DFT results

formula; symmetry; method; lightness (L*); CIE 1976 a* coordinate; b* coordinate in CIELAB colour space; C* (CIELAB color)
Al4InPt3Y2; P-4m2, #115; r2SCAN; 77; 7; 6; 9
Ni2Sc2Y; P4/mbm, #127; r2SCAN; 79; 3; 0.00; 3